Calculated properties

[DFT-PBE] (010)-oriented Si6C3SnGe2 surface (Cm), 5.4 Å film: surface formation energy = 1.29 J/m2
[PBE+D3(BJ)] romarchite (SnO), two-dimensional (2D) nanosheet, 3 layers: energy of cleavage = 0.58 J/m2
[PET-OMat-S (machine-learned potential)] (11-20)-oriented ordered In0.4Ga0.6P surface (R3m), 5.9 Å film: surface formation energy = 0.66 J/m2
[DFT-PBE] ScAg2, (100) slab, about 7 Å thick: work function φ = 3.61 eV